Computed values

We ran r²SCAN+rVV10 on La/F co-substituted polar orthorhombic HfO2, La at 6.25% of the cation sublattice and F at 3.12% of the anion sublattice (stress-free, one quasi-random Hf30La2O62F2 cell) and found that its La effective coordination number is 6.9, its average first-shell bond length of La is 2.366 angstrom, its Hf effective coordination number is 6.7, its average first-shell bond length of Hf is 2.133 angstrom, its O effective coordination number is 3.4 and its average first-shell bond length of O is 2.138 angstrom.

When antipolar Pbca-Hf0.5Zr0.5O2 with 6.25% of the host cations replaced by lanthanum and 1.56% of the oxygen sites left vacant to compensate (clamped to the polar phase's (111) plane at -2% biaxial strain, in its own lowest orientation, one quasi-random Hf15Zr15La2O63 cell) is calculated with r²SCAN+rVV10, the La effective coordination number is 6.4, the average first-shell bond length of La is 2.367 angstrom, the Hf effective coordination number is 6.8, the average first-shell bond length of Hf is 2.120 angstrom, the Zr effective coordination number is 6.6 and the average first-shell bond length of Zr is 2.132 angstrom.